| Compound | Case | Method | Remark | Result |
|---|---|---|---|---|
| (101) face of α-cristobalite (SiO2) bearing 4.9 single silanols (≡Si–OH) per square nanometre | reaction Sn-O-H* + ZrCl4 → Sn-O-ZrCl3* + HCl (next cycle's ligand exchange; following O-H* + SnCl4 → O-SnCl3* + HCl and then O-SnCl3* + H2O → O-SnCl2(OH)* + HCl and then O-SnCl2(OH)* + H2O → O-SnCl(OH)2* + HCl and then O-SnCl(OH)2* + H2O → O-Sn(OH)3* + HCl; the grafted Sn is bonded to one O and one OH of the surface), A_cell = 1.63 nm² | r²SCAN+rVV10 | the starting surface has a lower form; charges from the smooth valence density | net Bader charge of the reacting O at the TS -1.24 e; net Bader charge of the reacting H at the TS 0.41 e; net Bader charge of the reacting Zr at the TS 2.49 e; net Bader charge of the reacting Cl at the TS -0.39 e |
| a-Al2O3 with 7.2 F atoms/nm² | etch step HBr(g) → Br (on 1 Al) + H (on 1 O), with the surface's O-Al and O-Al parted (HBr splitting its H-Br bond, starting over Al and O), A_cell = 1.11 nm² | r²SCAN+rVV10 | one patch of a glass that a learned potential made; the surface is metastable, as it has a lower form; charges from the smooth valence density | Bader charge on the reacting O in the TS -1.57 e; Bader charge on the reacting Al in the TS 2.51 e; Bader charge on the reacting Br in the TS -0.43 e; Bader charge on the reacting H in the TS 0.37 e |